Relaxed structures from a DFT study of a vacancy of Te next to a vacancy of Te in CdTe (F-43m)

They can include metastable forms, forms that only their symmetry keeps from distorting, and reference structures, such as a clean host or a free molecule. Many lattices were held, and may come from another functional. Learned potentials proposed many of the starting structures, and made any amorphous part.

A supercell with the defect (108 Cd and 106 Te atoms), relaxed in r2SCAN:
214
Lattice="0 0 19.6721 0 19.6724 0 -19.6724 0 0" pbc="T T T"
Cd -13.15 -0.001 0.01
Cd -6.588 0.027 0.011
Cd -6.581 6.583 0.036
Cd -13.13 13.117 0.009
Cd -16.447 16.347 0.034
Cd -9.871 16.429 -0.001
Cd -0.03 19.656 0.017
Cd -6.876 13.469 0.353
Cd -0.592 12.831 0.687
Te -4.863 8.31 1.498
Te -18.041 1.634 1.634
Te -11.474 1.619 1.641
Te -4.919 1.64 1.64
Te -14.75 4.9 1.632
Te -8.204 4.905 1.643
Te -1.657 4.888 1.622
Te -18.031 8.164 1.588
Te -11.481 8.196 1.643
Te -8.218 11.415 1.649
Te -14.765 11.473 1.645
Te -18.121 14.695 1.613
Te -11.474 14.751 1.639
Te -14.776 18.01 1.64
Te -8.172 18.001 1.643
Te -1.64 17.987 1.638
Te -4.783 14.678 1.679
Cd -2.585 12.826 2.682
Cd -3.317 6.595 3.144
Cd -16.392 13.177 3.228
Cd -3.262 19.656 3.249
Cd -16.385 0.009 3.277
Cd -13.094 3.278 3.285
Cd -6.552 3.282 3.285
Cd -0.002 3.271 3.277
Cd -16.382 6.531 3.266
Cd -9.813 6.576 3.277
Cd -13.124 9.834 3.276
Cd -6.427 9.851 3.278
Cd -9.851 13.095 3.284
Cd -19.634 16.371 3.318
Cd -13.114 16.397 3.284
Cd -6.484 16.353 3.26
Cd -9.819 19.652 3.276
Cd -19.331 9.527 3.62
Te -4.66 11.586 4.648
Te -1.666 14.693 4.829
Te -14.741 1.641 4.924
Te -8.192 1.633 4.919
Te -1.644 1.634 4.91
Te -18.034 4.913 4.917
Te -11.462 4.936 4.918
Te -4.906 4.964 4.875
Te -14.765 8.194 4.916
Te -8.154 8.239 4.88
Te -1.691 8.164 4.919
Te -11.482 11.464 4.925
Te -8.16 14.724 4.885
Te -14.752 14.756 4.927
Te -11.457 18.016 4.925
Te -4.899 18.025 4.908
Te -18.022 18.056 4.929
Te -17.985 11.537 4.965
Cd -6.395 13.059 6.389
Cd -3.29 3.298 6.517
Cd -6.553 6.579 6.534
Cd -3.322 9.928 6.494
Cd -3.244 16.346 6.503
Cd -9.804 16.357 6.542
Cd -6.55 19.654 6.547
Cd -0.002 0.009 6.566
Cd -16.386 3.278 6.565
Cd -9.829 3.284 6.556
Cd -0.013 6.532 6.568
Cd -13.107 6.569 6.562
Cd -16.354 9.846 6.597
Cd -9.797 9.845 6.551
Cd -13.11 13.117 6.562
Cd -0.051 13.177 6.558
Cd -16.391 16.408 6.56
Cd -13.102 19.662 6.56
Te -8.116 11.511 8.115
Te -18.027 1.641 8.21
Te -11.468 1.639 8.198
Te -4.914 1.645 8.17
Te -14.749 4.926 8.202
Te -8.187 4.937 8.184
Te -1.647 4.9 8.201
Te -18.035 8.193 8.185
Te -11.458 8.218 8.192
Te -4.897 8.229 8.152
Te -14.715 11.474 8.235
Te -1.634 11.473 8.185
Te -11.453 14.737 8.203
Te -4.901 14.73 8.156
Te -18.024 14.755 8.199
Te -14.74 18.025 8.211
Te -8.187 18.01 8.192
Te -1.638 18.009 8.175
Cd -3.269 -0.001 9.801
Cd -13.111 3.277 9.84
Cd -6.554 3.28 9.816
Cd -16.389 6.569 9.843
Cd -9.831 6.57 9.836
Cd -3.281 6.579 9.811
Cd -6.557 9.842 9.8
Cd -0.002 9.834 9.827
Cd -16.389 13.117 9.84
Cd -9.794 13.081 9.813
Cd -3.269 13.117 9.82
Cd -19.667 16.396 9.836
Cd -13.104 16.371 9.846
Cd -6.544 16.351 9.813
Cd -16.391 19.662 9.848
Cd -9.831 19.655 9.827
Cd -19.667 3.278 9.856
Cd -13.062 9.843 9.888
Te -4.915 4.925 11.449
Te -4.929 18.039 11.442
Te -14.753 1.639 11.483
Te -8.2 1.642 11.458
Te -1.637 1.618 11.476
Te -18.033 4.936 11.488
Te -11.477 4.929 11.474
Te -14.759 8.218 11.492
Te -8.185 8.215 11.468
Te -1.636 8.196 11.469
Te -18.026 11.464 11.468
Te -11.413 11.475 11.538
Te -4.913 11.471 11.457
Te -14.748 14.738 11.497
Te -8.179 14.726 11.485
Te -1.64 14.751 11.477
Te -18.026 18.016 11.493
Te -11.47 18.021 11.481
Cd -6.562 0.005 13.1
Cd -16.395 3.284 13.122
Cd -9.843 3.276 13.108
Cd -3.282 3.284 13.092
Cd -13.115 6.57 13.12
Cd -6.555 6.555 13.103
Cd -0.002 6.576 13.137
Cd -3.332 9.787 13.099
Cd -6.576 13.048 13.119
Cd -19.666 13.094 13.099
Cd -16.408 16.357 13.146
Cd -9.839 16.364 13.111
Cd -3.28 16.429 13.08
Cd -13.124 19.655 13.12
Cd -0.002 19.653 13.131
Cd -16.4 9.845 13.153
Cd -9.75 9.839 13.2
Cd -13.138 13.081 13.156
Te -4.928 1.652 14.738
Te -8.21 4.92 14.741
Te -1.635 4.905 14.746
Te -1.63 11.415 14.732
Te -4.96 14.786 14.725
Te -8.209 18.034 14.742
Te -18.032 1.634 14.759
Te -11.492 1.642 14.75
Te -14.767 4.937 14.763
Te -18.071 8.239 14.796
Te -11.483 8.215 14.765
Te -4.949 8.187 14.757
Te -14.835 11.511 14.834
Te -18.065 14.724 14.79
Te -11.466 14.726 14.771
Te -14.759 18.01 14.764
Te -1.636 18.001 14.778
Te -8.05 11.408 14.901
Cd -2.924 13.47 16.073
Cd -9.851 0.005 16.388
Cd -3.267 0.027 16.363
Cd -19.666 3.282 16.398
Cd -13.135 3.28 16.397
Cd -6.558 3.303 16.393
Cd -16.417 6.579 16.397
Cd -9.849 6.555 16.395
Cd -3.242 6.583 16.37
Cd -13.151 9.842 16.394
Cd -9.831 13.048 16.375
Cd -13.137 16.352 16.406
Cd -6.543 16.458 16.408
Cd -16.404 19.654 16.4
Cd 0 9.851 16.522
Cd -0.018 16.354 16.465
Cd -16.56 13.06 16.554
Cd -6.271 9.957 16.682
Te -14.781 1.645 18.037
Te -1.639 1.641 18.032
Te -8.213 1.652 18.022
Te -11.502 4.925 18.035
Te -18.076 4.963 18.045
Te -4.931 4.955 18.02
Te -8.195 8.187 18.002
Te -11.494 11.472 18.038
Te -14.795 14.731 18.049
Te -8.226 14.786 17.991
Te -11.508 18.039 18.022
Te -4.923 18.09 18.028
Te -14.799 8.229 18.053
Te -1.778 8.308 18.087
Te -18.042 18.026 18.052
Te -1.6 14.68 18.166
Te -18.302 11.586 18.29
Cd -4.327 9.773 18.62
Cd -3.319 3.282 19.632
Cd -0.133 6.594 19.635
Cd -9.852 9.788 19.619
Cd -16.457 9.928 19.629
Cd -3.328 16.402 19.625
Cd -16.433 3.298 19.661
Cd -9.859 3.284 19.669
Cd -13.14 6.58 19.67
